Calculated properties

r2SCAN predicts that Pd<sub>2</sub>BiSb (space group P-6m2, hexagonal) (species: O2) has an energy liberated on incorporation of O<sub>2</sub> of 4.28 eV per molecule and a first-step O<sub>2</sub> uptake by mass of 3.5 %.
r²SCAN+rVV10 gives Sr<sub>2</sub>GaGeP (space group P2<sub>1</sub>/m, monoclinic) a total magnetic moment per atom of 0.0 μB per atom.
PBEsol gives MgAl<sub>6</sub>Te<sub>2</sub> (space group P-4m2, tetragonal) a V/N of 22 Å³/atom.
r2SCAN predicts that CsLu<sub>2</sub>F<sub>7</sub> (space group Cmmm, orthorhombic) has a mass density of 6.07 g/cm3, a signed distance to the hull of all other phases (positive above) of -2 meV per atom and a crystal binding energy relative to isolated atoms of 5.69 eV/atom.
r²SCAN, of the electrons alone, at long wavelengths gives AgVO<sub>3</sub> (space group R3c, rhombohedral) a birefringence of 0.531 and an index of refraction of 2.683.
r²SCAN+rVV10 gives Co2AlSi2 (space group P-3m1) a mass density of 5.58 g/cm3, a signed distance to the hull of all other phases (positive above) of 8 meV per atom, a crystal binding energy relative to isolated atoms of 5.13 eV/atom and a DOS(E<sub>F</sub>) of 0.28 per eV per atom.
r²SCAN+rVV10 gives Li<sub>2</sub>ZnGeO<sub>4</sub> (space group Pc, monoclinic) a mass density of 4.21 g/cm3, a signed distance to the hull of all other phases (positive above) of -21 meV per atom and a crystal binding energy relative to isolated atoms of 4.62 eV/atom.
r²SCAN+rVV10 gives YCu2Ge2 (space group I4/mmm) an ω<sub>p</sub>,min over all directions of 4.41 eV, an ω<sub>p</sub> (maximum over directions) of 4.92 eV, a square root of the Fermi-surface average of v_F² of 8.03 10⁵ m/s, a resistivity × mean free path (ρλ) of 18.3 10⁻¹⁶ Ω m², a ρλ along the best axis of 17.9 10⁻¹⁶ Ω m² and a resistivity scaling figure of merit ρ<sub>0</sub> × λ (worst axis) of 18.6 10⁻¹⁶ Ω m².
r2SCAN gives TbOs<sub>2</sub>SiC (space group Cmcm, orthorhombic) a V/N of 15 Å³/atom.
r²SCAN+rVV10 predicts that FeNiP<sub>4</sub> (space group P2/m, monoclinic) (remark: the magnetic order is undecided) has a site magnetic moment (max.) of 0.78 μB, a saturation magnetic polarisation J<sub>s</sub> of 0.00 T, an absolute spin polarisation at the Fermi level of 0.0 % and an energetic preference for ferromagnetism over the lowest-lying alternative ordering of -2.8 meV per magnetic atom.
HSE06 gives LiAlGeO<sub>4</sub> (space group P6<sub>4</sub>22, hexagonal) a calculated E<sub>gap</sub> of 5.9 eV.
r2SCAN gives Sr<sub>4</sub>Bi<sub>2</sub>O (space group I4mm, tetragonal) an electronic part of the relative permittivity (ε<sub>el</sub>) of 8.08.